- CsScTe<sub>2</sub> (space group P6<sub>3</sub>/mmc): PET-MAD-S 1.6 (machine-learned potential) volume 36.0 Å³ per atom
- ordered AlAs<sub>0.4</sub>Sb<sub>0.6</sub> (space group R3m): MACE-MPA-0 (machine-learned potential) volume 27.1 Å³ per atom